DFT results

Co [P63/mmc, hexagonal], randomly distributed substitutional P on Co sites, 6.2 per 100 lattice sites, begun with parallel moments, atoms at rest, averaged over directions | LDA + Kubo-Greenwood on PBEsol geometries (remark: not checked against measurements; functionals differ widely on it) | spin-up residual resistivity (spin parallel to the initial moments) 65 micro-ohm cm | spin-down residual resistivity (spin antiparallel to the initial moments) 130 micro-ohm cm
Co-Al compound CoAl [Pm-3m, cubic], randomly distributed substitutional Co on Al sites, 11.8 per 100 lattice sites, or 24% of the Al sites, begun with parallel moments, atoms at rest, averaged over directions | PBEsol + Kubo-Greenwood (remark: not checked against measurements; functionals differ widely on it) | spin-up residual resistivity (spin parallel to the initial moments) 90 micro-ohm cm | spin-down residual resistivity (spin antiparallel to the initial moments) 820 micro-ohm cm